First-principles data

## Sc2AlO in P63/mmc
r²SCAN results
formation energy: -1.77 eV/atom

## CsNb3O6(SeO3)(TeO3) in P63, #173
r²SCAN results
formation energy: -2.24 eV/atom

## Ba3AsBr3 in Pm-3m
r2SCAN+rVV10 results
formation energy: -2.13 eV/atom

## Ba2SiTe4 in P21/m, #11
r2SCAN+rVV10 results
formation energy: -1.28 eV/atom